DFT results

- Pca2_1 HfO$_{2}$ (100) slab in vacuum (6 cation layers), polar axis c, 1×2 cell, bare, doped with 1 N for O and 1 F for O per 51 Å² cell, dopants in the second cation layer: one-shot HSE06 on r2SCAN+rVV10 orbitals and geometries (remark: not checked against measurements; the doped film is only metastable) solution energy (taking up HF and NH3 and giving off H2O) 1.809 eV per N
- m-Hf$_{0.5}$Zr$_{0.5}$O$_{2}$ ($\bar{1}$11) slab in vacuum (P21/c, 6 cation layers), Hf and Zr in alternate planes, bare, doped with 1 N for O and 1 F for O per 44 Å² cell, dopants in the outermost cation layer: r2SCAN+rVV10 (remark: not checked against measurements) solution energy (taking up HF and NH3 and giving off H2O) 0.995 eV per N, change on doping in the vacuum-level step (face near the dopants minus far face) -0.37 eV
- unsupported ultrathin film of rutile-phase SnO$_{2}$ (P42/mnm) consisting of 6 cation planes parallel to (110), 2×1 cell, bare, 2 N on O sites and 1 O vacancy per 43 Å² cell, dopants in the second cation layer: r2SCAN+rVV10 (remark: not checked against measurements) solution energy (taking up NH3 and giving off H2O) 2.936 eV per N, change on doping in the vacuum-level step (face near the dopants minus far face) 0.18 eV